Computed values

formula & system & theory & remark & shift of the electron barrier (positive if the effective work function rises) [eV] \\
\hline
Si_Ti in the TiN(001)/a-Al2O3/TiN(001) stack with 5.2 excess O per nm² & 1.0 Å from the outermost electrode layer at interface 1, site with 5 N + 1 O nearest neighbours, areal density 8.6×10¹³ cm⁻² & PBEsol & one site in one model; the defect moves or rebonds away from this site; another form of the defect shifts it differently; only its sign was checked against measurements & -0.21 \\
W on Mo's site in a stack of monoclinic HfO2(010) between Mo(110) electrodes with 5.6 more O per nm² & electrode termination layer at interface 1, bonded to 9 Mo and 2 O atoms, sheet density 9.4×10¹³/cm² & r²SCAN & one site in one model; only its sign was checked against measurements & -0.02 \\
C_O in the TiN(111)/m-HfO2(001)/TiN(111) stack & 1.4 Å from the outermost electrode layer at interface 1, site with 2 Hf + 1 Ti nearest neighbours, areal density 6.3×10¹³ cm⁻² & PBEsol & one site in one model; the defect moves or rebonds away from this site; the oxide holds a little charge at the Fermi level; only its sign was checked against measurements & -0.03 \\
interstitial Cl in a stack of amorphous HfO2 and amorphous SiO2 between TiN(001) electrodes with 1.7 more O per nm² & 2.3 Å from the electrode's outer plane at interface 1 (with the amorphous HfO2), 8.6×10¹³ per cm² & HSE06 & one site in one model; the defect moves or rebonds away from this site; includes a wider rearrangement of the stack; only its sign was checked against measurements & 0.50 \\
Y on Al's site in a stack of amorphous Al2O3 between Ru(0001) electrodes & 2.4 Å from the electrode's outer plane at interface 1, at a site bonded to 3 O + 2 Ru, 10.5×10¹³ per cm² & r²SCAN & one site in one model; only its sign was checked against measurements & -0.02 \\